Crystal & Symmetry & Case & Method & Remark & Result \\
\hline
hexagonal Pt$_3$Pd$_3$GeSi$_2$ & P$\bar{6}$2m, No. 189 & +3.6% biaxial strain in (0001), no Poisson relaxation & PBEsol & - & density of states within about 0.2 eV of the Fermi level 0.199 states/eV per atom \\
ZrTi3N4 & C2/m & +1.5% uniaxial strain along [001] & WC & - & density of states within about 0.2 eV of the Fermi level 0.403 states/eV per atom; energy relative to the unstrained cell 2.668 meV/atom; uniaxial stress, positive in tension 5.659 GPa \\
monoclinic Mn$_2$IrCo & C2/m, No. 12 & - & r2SCAN & not the ground state & density of states within about 0.2 eV of the Fermi level 1.069 states/eV per atom; mean Fermi velocity 2.596 10⁵ m/s; spin polarisation near the Fermi level 20.30 %; largest spin moment on one atom 2.832 μB \\
tetragonal TaTiIr$_2$ & P4/mmm, No. 123 & - & PBEsol & - & density of states within about 0.2 eV of the Fermi level 0.639 states/eV per atom \\
tetragonal Hg4SeSTe2 & P4/mmm & at the lattice parameters of Pb4SeSTe2 & LDA & - & density of states within about 0.2 eV of the Fermi level 0.655 states/eV per atom \\
tetragonal FePt$_2$Ni & P4/mmm, No. 123 & - & LDA & - & density of states within about 0.2 eV of the Fermi level 0.968 states/eV per atom; mean Fermi velocity 3.227 10⁵ m/s; spin polarisation near the Fermi level -52.81 %; largest spin moment on one atom 2.970 μB \\
hexagonal TaReSe$_4$ & P$\bar{6}$m2, No. 187 & - & revTPSS & - & density of states within about 0.2 eV of the Fermi level 0.762 states/eV per atom \\
cubic YHF & F$\bar{4}$3m, No. 216 & under 4 GPa & LDA & - & density of states within about 0.2 eV of the Fermi level 0.371 states/eV per atom; mean Fermi velocity 4.773 10⁵ m/s \\
cubic YAg$_4$In & F$\bar{4}$3m, No. 216 & -1.5% biaxial strain in (001), no Poisson relaxation & vdW-DF & doubtful & density of states within about 0.2 eV of the Fermi level 0.072 states/eV per atom \\
AlB2-type ZrB2 & P6/mmm & -3.6% biaxial strain in the (0001) plane & AM05 & - & density of states within about 0.2 eV of the Fermi level 0.091 states/eV per atom; energy relative to the unstrained cell 49.60 meV/atom; mean in-plane stress, positive in tension -23.23 GPa \\
rhombohedral Na2VOsO6 & R-3m & at the lattice parameters of Na2NbOsO6 & PBE & - & density of states within about 0.2 eV of the Fermi level 0.370 states/eV per atom \\
rhombohedral AgCuPdSn & R3m, No. 160 & under 12 GPa & PBEsol & - & density of states within about 0.2 eV of the Fermi level 0.309 states/eV per atom \\